DFT results

The neutral point defect V_Al (14-fold site) in Al3 Fe2 Pt1 in P4/mmm (24-atom host supercell) was studied in PBEsol, where its density of states within about 0.4 eV of the Fermi level equals 0.740 states/eV per atom, its spin polarisation near the Fermi level equals -25.28 % and its largest spin moment on one atom equals 1.471 μB.
Within HSE06, a neutral Pd-on-Zn antisite (site 2 of 3) in MgPd4Zn3 in P4/mmm (32-atom cell) is found to have a density of states within about 0.4 eV of the Fermi level of 0.173 states/eV per atom.
The point defect Sc_Cu in L12 AuCu3 in Pm-3m (1/24 substitution) was studied in HSE06, where its density of states within about 0.4 eV of the Fermi level equals 0.252 states/eV per atom.
W substituting for V in HfVGa in I4/mmm (1 in 10) was studied in HSE06, where its density of states within about 0.4 eV of the Fermi level equals 0.595 states/eV per atom.
Cl6 I1 Se6 W1 in P-1 was studied in rMS-RPBEl, where its density of states within about 0.4 eV of the Fermi level equals 0.560 states/eV per atom.
Within rMS-RPBEl, Ga1 Ir1 O6 Sr2 in C2/m is found to have a density of states within about 0.4 eV of the Fermi level of 0.382 states/eV per atom, a spin polarisation near the Fermi level of -48.99 % and a largest spin moment on one atom of 1.070 μB.
Within MS-PBEl, the neutral point defect V_Al (next to 6 Al, 2 Ru and 4 W) in Al4 Cu1 Ru1 W2 in Pmm2 (32-atom host supercell) is found to have a density of states within about 0.4 eV of the Fermi level of 0.488 states/eV per atom.
The neutral point defect V_F in F6 Hg1 Na1 Rb1 in P312 (27-atom host supercell) was studied in PBEsol (remark: doubtful: the average over energy may be far from the value at the Fermi level itself, and can even change the other way), where its density of states within about 0.4 eV of the Fermi level equals 0.569 states/eV per atom.